{"formula": "amorphous In-Zn oxide (In:Zn = 1:3)", "case": "O atom (bonded to 1 In and 3 Zn; 3.73 Å from the defect) at interstitial H (charge -1; as H on metal; nearest metals Zn at 1.6 Å, Zn at 1.9 Å, In at 2.9 Å, Zn at 3.0 Å and Zn at 3.0 Å)", "xc": "r²SCAN", "remark": "such values missed their lab check; a learned potential made the glass; usually not the lowest form at this charge", "¹⁷O C_Q [MHz]": 1.91, "asymmetry ηQ of the quadrupole coupling tensor": 0.21}
{"formula": "a-InGaZnO4 cooled at a rate of 3 × 10¹² K/s", "case": "O atom (bonded to 1 In, 1 Ga and 2 Zn; 3.79 Å from the defect) at an O vacancy (charge +2; the missing O was bonded to 1 In, 1 Ga and 2 Zn; nearest metals Zn at 2.1 Å, Zn at 2.3 Å, In at 2.5 Å, Zn at 3.0 Å and Ga at 3.1 Å)", "xc": "LAK on r2SCAN geometries", "remark": "such values missed their lab check; a learned potential made the glass; includes a lasting rearrangement of the glass", "¹⁷O C_Q [MHz]": 3.26}